Calculated properties

Q: What does PBEsol+SOC give for cubic V$_{2}$MoCr (Fm$\bar{3}$m)?
A: The density of states within about 0.2 eV of the Fermi level is 0.837 states/eV per atom.

Task: estimate the r²SCAN result for TaRhCo4 (F-43m).
Answer: density of states within about 0.2 eV of the Fermi level 1.034 states/eV per atom, spin polarisation near the Fermi level -56.01 % and largest spin moment on one atom 1.880 μB

Task: estimate the HSE result for cubic Sc$_{6}$Ga$_{2}$C (Fm$\bar{3}$m) (remark: doubtful: the average over energy may be far from the value at the Fermi level itself, and can even change the other way).
Answer: density of states within about 0.2 eV of the Fermi level 0.641 states/eV per atom

Task: estimate the HSE result for Ba2SrCaCd (P4/mmm).
Answer: density of states within about 0.2 eV of the Fermi level 1.352 states/eV per atom

Q: What does HSE give for SrLaAu2Ga2 (P-3m1)?
A: The density of states within about 0.2 eV of the Fermi level is 0.577 states/eV per atom.

Task: estimate the GGA-PBEsol result for tetragonal NbPd (P4/nmm).
Answer: density of states within about 0.2 eV of the Fermi level 0.783 states/eV per atom, mean Fermi velocity 3.667 10⁵ m/s, elastic constant C11 226.9 GPa, elastic constant C12 249.2 GPa, elastic constant C13 154.8 GPa and elastic constant C33 298.4 GPa

Q: What does r2SCAN+rVV10 give for cubic Cu$_{2}$In (Fd$\bar{3}$m)?
A: The density of states within about 0.2 eV of the Fermi level is 0.219 states/eV per atom.

Task: estimate the r2SCAN+SOC result for monoclinic WMoGeSi$_{3}$ (Cm).
Answer: density of states within about 0.2 eV of the Fermi level 0.076 states/eV per atom

Q: What does HSE12s give for tetragonal SrPd$_{2}$SiAs (I4mm)?
A: The density of states within about 0.2 eV of the Fermi level is 0.340 states/eV per atom.

Task: estimate the r2SCAN+rVV10 result for hexagonal TaAuCu (P$\bar{6}$m2).
Answer: density of states within about 0.2 eV of the Fermi level 0.299 states/eV per atom, mean Fermi velocity 6.391 10⁵ m/s, Drude plasma energy (mean over directions) 4.959 eV, Drude plasma energy (in the basal plane) 3.085 eV, Drude plasma energy (along c) 7.398 eV and resistivity times mean free path, ρλ (mean over directions) 14.75 10⁻¹⁶ Ω m²

Q: What does GGA-PBEsol give for rhombohedral Al$_{5}$P$_{3}$BiSb (R3m)?
A: The density of states within about 0.2 eV of the Fermi level is 0.092 states/eV per atom.

Q: What does HSE give for hexagonal Sr$_{2}$PdCuP$_{2}$ (P$\bar{6}$m2)?
A: The density of states within about 0.2 eV of the Fermi level is 0.177 states/eV per atom.